First-principles data

Calculations on a sheet of MnPtSe4 in C2/m (1 layer) with MACE-MPA-0 (machine-learned potential) (remark: not the ground state; doubtful: it includes the strain energy of another functional's geometry) yield a formation energy per atom of -0.39 eV per atom.
Calculations on ZrTe2S in P2_1/m with rMS-RPBEl (remark: doubtful: it includes the strain energy of another functional's geometry) yield a formation energy per atom of -0.85 eV per atom.
Calculations on Al3BN2P2 in P3m1 with SCAN+rVV10 (remark: doubtful: it includes the strain energy of another functional's geometry) yield a formation energy per atom of -0.84 eV per atom.
Calculations on Mg4NiO5 in C2/m with vdW-DF2 (remark: doubtful: it includes the strain energy of another functional's geometry) yield a formation energy per atom of -2.70 eV per atom.
With r2SCAN, we obtain for NdCo2P2 in I4/mmm (remark: doubtful: it includes the strain energy of another functional's geometry) a formation energy per atom of -1.00 eV per atom.
With PET-OMat-S (machine-learned potential), we obtain for Ru9Zn7Sb8 in Fm-3m a formation energy per atom of -0.14 eV per atom.
Calculations on Nb4Ni3PtSi8 in I-42m with SOGGA yield a formation energy per atom of -0.72 eV per atom.
With PBEsol, we obtain for ordered LaSe1.5S0.5 in Imm2 a formation energy per atom of -1.71 eV per atom.
With r2SCAN, we obtain for Ti6Sn2O in P-3m1 a formation energy per atom of -0.95 eV per atom.
Calculations on a 2D form of VSe5 in Cmcm (1-layer) with r²SCAN+rVV10 (remark: doubtful: it includes the strain energy of another functional's geometry) yield a formation energy per atom of -0.35 eV per atom.
Calculations on Hf3S3Se2Te in Cm with PET-OMAD-S (machine-learned potential) (remark: doubtful: it includes the strain energy of another functional's geometry) yield a formation energy per atom of -1.38 eV per atom.
With BLYP, we obtain for YRu2Zn2C in P4/mmm (remark: doubtful: it includes the strain energy of another functional's geometry) a formation energy per atom of -0.30 eV per atom.
With PBEsol, we obtain for Ag3Zn3Al2 in C2/m a formation energy per atom of -0.03 eV per atom.
With MACE-MPA-0 (machine-learned potential), we obtain for BaSnO2 in Pmmn a formation energy per atom of -2.06 eV per atom.
With PET-MAD-S 1.6 (machine-learned potential), we obtain for Ta12Sn3Au in Fm-3 a formation energy per atom of -0.05 eV per atom.
Calculations on RuAl3 in P4_2/mnm with r²SCAN-L (remark: doubtful: it includes the strain energy of another functional's geometry) yield a formation energy per atom of -0.49 eV per atom.
With r²SCAN-L, we obtain for RhAu8 in I4/mmm (remark: doubtful: it includes the strain energy of another functional's geometry) a formation energy per atom of 0.06 eV per atom.
With r²SCAN+rVV10, we obtain for Rb5AuO2Te in P4/mmm (remark: doubtful: it includes the strain energy of another functional's geometry) a formation energy per atom of -1.20 eV per atom.
Calculations on Cs4Ta3BiO12 in Im-3m with OFR2 (remark: doubtful: it includes the strain energy of another functional's geometry) yield a formation energy per atom of -2.16 eV per atom.
Calculations on MgHg2ZnSe4 in I-42m with PBEsol yield a formation energy per atom of -0.57 eV per atom.
Calculations on Ca2AgPdZn in C2/c with r2SCAN yield a formation energy per atom of -0.49 eV per atom.
With MACE-MPA-0 (machine-learned potential), we obtain for Mg4ZrTiO8 in P-1 a formation energy per atom of -2.99 eV per atom.
Calculations on B8C4Se3S in C2 with r2SCAN yield a formation energy per atom of -0.04 eV per atom.
With r2SCAN, we obtain for Co6BSnPb in F-43m a formation energy per atom of 0.20 eV per atom.
With HSE06, we obtain for Ga5Al3As4Sb4 in Cm (remark: doubtful: it includes the strain energy of another functional's geometry) a formation energy per atom of -0.36 eV per atom.
With r²SCAN+SOC, we obtain for NaAcPb2S4 in I4/mmm (remark: doubtful: it includes the strain energy of another functional's geometry) a formation energy per atom of -1.36 eV per atom.
Calculations on Ag3Te2 in P-42_1m with PET-OMAD-S (machine-learned potential) yield a formation energy per atom of 0.01 eV per atom.
With r²SCAN+D3(BJ)-ATM, we obtain for BaH2TeO2F4 in Pmn2_1 a formation energy per atom of -2.29 eV per atom.
With r2SCAN, we obtain for Ca4GeTe3S2 in P1 a formation energy per atom of -1.65 eV per atom.
Calculations on IrCoNiAl3 in Amm2 with PBEsol yield a formation energy per atom of -0.71 eV per atom.
With r²SCAN+rVV10, we obtain for Ti6Rh7Al16 in Fm-3m a formation energy per atom of -0.79 eV per atom.
With PBEsol, we obtain for Ta2IrAl3 in P6_3/mmc a formation energy per atom of -0.56 eV per atom.